DFT results

methylated a-SiO2 representing SiOCH, with surface densities of 2.8 nm⁻² for Si-CH3 and 1.4 nm⁻² for OH, dicarbonyl(cyclopentadienyl)(ethyl)ruthenium adsorbed on a full inhibitor layer of bis(dimethylamino)dimethylsilane (bound by SiMe2(NMe2)2 + H* → SiC4H12N* + C2H7N; 0.7 per nm²), 1.45 nm² cell, gas at 10 Pa by transition-state theory on r²SCAN+rVV10 (remark: not checked against measurements; one patch of a glass that a learned potential made; the slab may have a lower form; with estimated vibrations) -> log10 of the equilibrium fractional coverage by the intact molecule, ignoring reactions (250 °C) -8.5
clean tungsten (110) surface, bis(cyclopentadienyl)dimethylhafnium adsorbed, 1.13 nm² cell, gas at 10 Pa by transition-state theory on optB88-vdW//r²SCAN+rVV10 (remark: not checked against measurements; the adsorbed molecule has a nearly broken bond) -> log10 of the equilibrium fractional coverage by the intact molecule, ignoring reactions (250 °C) 0.0
amorphous HfO2 with 6.7 OH per nm², tetrakis(dimethylamido)hafnium adsorbed on a full inhibitor layer of ethanol (bound by EtOH + OH* → C2H5O* + H2O; 5.9 per nm²), less one molecule per cell,, 1.19 nm² cell, gas at 10 Pa by transition-state theory on r²SCAN+rVV10 (remark: not checked against measurements; one patch of a glass that a learned potential made; with estimated vibrations) -> log10 of the equilibrium fractional coverage by the intact molecule, ignoring reactions (250 °C) -8.0
clean TiN(100), GaCl3 adsorbed, 1.16 nm² cell, gas at 10 Pa by transition-state theory on r²SCAN+rVV10 (remark: not checked against measurements; the adsorbed molecule has a nearly broken bond) -> log10 of the equilibrium fractional coverage by the intact molecule, ignoring reactions (250 °C) 0.0
OH-terminated amorphous Al2O3 (7.2 OH nm⁻²), FC6H4NH2 adsorbed, 1.11 nm² cell, gas at 10 Pa by transition-state theory on rev-vdW-DF2//r²SCAN+rVV10 (remark: not checked against measurements; one patch of a glass that a learned potential made; the slab has a lower form) -> log10 of the equilibrium fractional coverage by the intact molecule, ignoring reactions (250 °C) -2.8
bare Cu(111), methoxo(methyl)bis(methylcyclopentadienyl)hafnium adsorbed on a full inhibitor layer of ethanol (bound by EtOH → C2H5O* + ½ H2; 4.7 per nm²), less one molecule per cell,, 1.48 nm² cell, gas at 10 Pa by transition-state theory on rev-vdW-DF2//r²SCAN+rVV10 (remark: not checked against measurements; the inhibitors move aside, over an unknown barrier; with estimated vibrations) -> log10 of the equilibrium fractional coverage by the intact molecule, ignoring reactions (250 °C) -8.3
clean ruthenium (0001) surface, (cyclopentadienyl)tris(dimethylamido)hafnium adsorbed on a full inhibitor layer of butanethiol (bound by BuSH → C4H9S* + ½ H2; 5.7 per nm²), 1.57 nm² cell, gas at 10 Pa by transition-state theory on rev-vdW-DF2//r²SCAN+rVV10 (remark: not checked against measurements; with estimated vibrations) -> log10 of the equilibrium fractional coverage by the intact molecule, ignoring reactions (250 °C) -10.4
clean molybdenum (110) surface, isopropoxodimethylaluminium adsorbed, 1.12 nm² cell, gas at 10 Pa by transition-state theory on rev-vdW-DF2//r²SCAN+rVV10 (remark: this method missed its lab check on desorption) -> log10 of the equilibrium fractional coverage by the intact molecule, ignoring reactions (250 °C) 0.0